DFT results

wurtzite AlN in P63mc, Ge on Al's site next to Zr on Al's site / r²SCAN / lowest calculated energy vs. the NN pair (charge +2, separation 4.37 Å): -0.20 eV
monoclinic HfO$_2$, In-on-Hf substitution paired with an In-on-Hf substitution / r²SCAN / lowest calculated energy vs. the NN pair (charge -2, separation 4.54 Å): -0.03 eV
wurtzite GaN in P6$_3$mc, S-on-N substitution paired with a S-on-N substitution / r²SCAN / lowest calculated energy vs. the NN pair (charge +2, separation 4.5 Å): -0.20 eV